Computed values

Q: What does PBEsol give for MoGeSi (I4mm, No. 107) ((001) biaxial strain, ε = -1%)?
A: The V/N is 13.9 Å3/atom.

Q: What does PBE give for FeNiSb6 (iron nickel antimonide) (C2/m, No. 12)?
A: The ΔHf is -0.14 eV/atom.

Q: What does optB88-vdW give for wurtzite tin carbide?
A: The hole eff. mass (directional harmonic avg.) is 0.164 m₀.

Q: What does PBE give for GeSiN2O (Cm, No. 8)?
A: The unit-cell parameter a is 5.688 Å, the b-axis length is 9.200 Å, the lattice constant c is 5.047 Å, the crystallographic density Dx is 3.640 g/cm^3, the average nearest-neighbor distance is 1.730 Å and the conventional unit cell angle β is 90.52 deg.

Task: estimate the LDA result for Al2PdAu (Fm-3m) (on the lattice of Li2PdAu).
Answer: bulk modulus 297 GPa

Q: What does rVV10 give for CuH4NiO4 (P-1, No. 2)?
A: The ΔHf is -0.89 eV/atom.

Task: estimate the PBEsol result for WCoSi (P3112).
Answer: ΔHf -0.13 eV/atom

Q: What does PET-OMat-S (machine-learned potential) give for Y2VPO8 (I-4m2, No. 119) ((001) biaxial strain, ε = -3%)?
A: The elastic strain energy is 17.50 meV per atom and the average in-plane normal stress (+ tensile, − compressive) is -7.663 GPa.

Task: estimate the r2SCAN+D3(BJ) result for SI (Aea2).
Answer: unit-cell parameter a 14.77 Å, b-axis length 6.851 Å, lattice constant c 5.229 Å, crystallographic density Dx 3.992 g/cm^3 and average nearest-neighbor distance 2.220 Å

Q: What does LDA give for Zn4S3Se (Pm, No. 6)?
A: The conduction-band effective mass is 0.16 m₀.

As measured, BaCO3 (Pnma) has a formation enthalpy of -2.521 eV/atom (298 K).
Task: estimate the SCAN result for BaCO3 (Pnma) (remark: doubtful: it includes the strain energy of another functional's geometry).
Answer: ΔHf -2.48 eV/atom

Task: estimate the PBE result for hafnium titanate (Cm, No. 8) ((010) biaxial strain, ε = +3%).
Answer: elastic strain energy 20.05 meV per atom and average in-plane normal stress (+ tensile, − compressive) 7.464 GPa

Q: What does PBEsol give for Li2AgHF2 (P-3m1) (+3% biaxial strain in the (0001) plane, other dimensions held) (remark: doubtful)?
A: The density of electronic states g(E) within roughly 0.2 eV on either side of the Fermi level is 0.080 states/eV per atom.

Task: estimate the PBEsol result for TaCrN2 (tantalum chromium nitride) (P3m1, No. 156) (ferromagnetic (10-10) planes stacked antiferromagnetically).
Answer: V/N 11.2 Å3/atom

Task: estimate the HSE06@PBE result for Al3GaS6 (aluminum gallium sulfide) (R3, No. 146) (+2.25% [0001] uniaxial strain).
Answer: computed Eg^dir 2.790 eV

Task: estimate the PBE result for Ga5AlN4P2 (P3m1) (-3% biaxial strain in the (0001) plane).
Answer: density of electronic states g(E) within roughly 0.4 eV on either side of the Fermi level 0.094 states/eV per atom, elastic strain energy 21.46 meV per atom and average in-plane normal stress (+ tensile, − compressive) -7.953 GPa

Task: estimate the PBE result for Ga4P2AsSb (Amm2, No. 38).
Answer: shear modulus (VRH average) 39.87 GPa, Young's modulus E in the Hill approximation 98.40 GPa, Poisson's ratio (Voigt–Reuss–Hill average) 0.234, calculated Vickers hardness (empirical relation) 6.020 GPa, longitudinal wave velocity of the polycrystalline aggregate 4.942 km/s and shear sound speed (polycrystalline) 2.912 km/s

Q: What does PBE give for pyrochlore Y2Hf2O7 (Fd-3m) (-1% uniaxial strain along [110])?
A: The V/N is 13.1 Å3/atom.

Task: estimate the SevenNet-l3i5 (machine-learned potential) result for PbGe9 (lead germanide) (Imm2, No. 44).
Answer: V/N 25.4 Å3/atom

Q: What does PBEsol give for MnFePt6 (P4/mmm) (+1% biaxial strain in the (100) plane)?
A: The largest single-site spin moment (m_max) is 3.744 μ_B.

Experiment gives unstrained MgO (magnesia, Fm-3m) a band gap of 7.8 eV.
Task: estimate the PBE0@PBE result for magnesium oxide (Fm-3m, No. 225) (+2.4% biaxial strain parallel to (001), zero out-of-plane strain).
Answer: computed Eg 6.41 eV

Q: What does r2SCAN give for SrTaNb2O6 (strontium tantalum niobium oxide) (Amm2, No. 38) ((100) biaxial strain, ε = -2%)?
A: The density of electronic states g(E) within roughly 0.2 eV on either side of the Fermi level is 0.318 states/eV per atom and the average in-plane normal stress (+ tensile, − compressive) is -9.384 GPa.

Q: What does PET-OMat-S (machine-learned potential) give for HgZnSTe (P3m1, No. 156)?
A: The lowest optical-branch frequency at the BZ center (negative for an imaginary mode) is 20.59 cm-1.

Task: estimate the PBEsol result for magnesium plumbide (Fm-3m, No. 225) (-1.5% [001] uniaxial strain) (remark: without LO-TO splitting).
Answer: highest-frequency Γ mode without LO–TO splitting 213 cm-1